crystal, space group, system, theory, remark, result
monoclinic ZrO2, P21/c, "Mg on Zr's site next to Ta on Zr's site, charge 0, spin 1/2, about C1 symmetry, nucleus: O with 3 Zr at 2.03 to 2.18 Å, 2.92 Å from the atom with the most spin", r2SCAN on HSE06 geometries, this charge is never the stable one, ¹⁷O quadrupolar coupling constant CQ -0.94 MHz; Voronoi spin population of the atom 0.032 electrons
alpha-Al2O3, R-3c, "Ni-on-Al substitution (NiAl), charge -2, spin 1/2, about C1 symmetry, nucleus: O with 3 Al at 1.79 to 1.90 Å and 1 Ni at 2.24 Å, 2.24 Å from the atom with the most spin", r2SCAN on HSE06 geometries, -, ¹⁷O quadrupolar coupling constant CQ 2.28 MHz; Voronoi spin population of the atom 0.027 electrons
α-quartz GeO2, -, "Al–Hf defect pair (AlGe–HfGe), charge 0, spin 1/2, about C1 symmetry, nucleus: O with 1 Ge at 1.74 Å and 1 Al at 1.75 Å, 2.46 Å from the atom with the most spin", DD-PBE0 on HSE06 geometries, "HSE06, which gave the structure, may spread the hole too far; the sign means little, as η is near 1", ¹⁷O quadrupolar coupling constant CQ 3.95 MHz
monoclinic HfO2, P21/c, "Rh on Hf's site, charge +2, spin 3/2, about C1 symmetry, nucleus: O with 1 Rh at 1.90 Å and 2 Hf at 2.11 to 2.17 Å, 1.9 Å from the atom with the most spin", r2SCAN on HSE06 geometries, "a lower, rearranged state exists", ¹⁷O quadrupolar coupling constant CQ -5.81 MHz; Voronoi spin population of the atom 0.157 electrons